We ran DFT (PBEsol) on a single Ru adatom on two layers of pseudomorphic Ag on Pt(111) (remark: the added element's arrangement is assumed) and found that its shortest distance to an Ag atom at the most stable adsorption site is 2.57 angstrom, its height h at the preferred adsorption site, above the top atom of the clean surface is 1.94 angstrom, its Bader charge at the preferred adsorption site is 0.13 e and its absolute Hirshfeld spin moment of the adatom at its most stable site is 2.45 μ_B.
When a single chlorine atom on the (100) face of silver is calculated with r²SCAN+rVV10, the nearest Ag neighbor distance in the transition-state geometry of the most favorable hop is 2.52 angstrom, the adatom z coordinate at the saddle point of the easiest hop, with the clean surface's topmost atom at z = 0 is 2.07 angstrom, the Bader charge at the transition state of the lowest-barrier hop is -0.59 e and the absolute value of the Hirshfeld-projected spin moment on the adatom, easiest-hop TS is 0.00 μ_B.